First-principles data

Within r²SCAN+rVV10 shifted to the HSE06 gap, GdPoI (Pmmn) is found to have a refractive index along the a axis at 589 nm of 3.16, an index of refraction for b-polarized light (589 nm) of 3.57 and a RI at 589 nm (along c) of 2.78.

Within r²SCAN, K3DyOs2O9 (P-3m1) is found to have a ρλ product along the least favorable axis of 162 ×10⁻¹⁶ Ω m².

SrMgIrGe2 (I-4m2) was studied in r²SCAN, where its mean interband ε″ (800–2500 nm) equals 25.

BaRh5Si3 (Cmcm, #63) was studied in r²SCAN, where its heat of formation equals -0.74 eV per atom.